At the r²SCAN level, Ir$_3$MgSc$_2$ (Cmmm) shows a DOS(E$_F$) of 0.31 per eV per atom.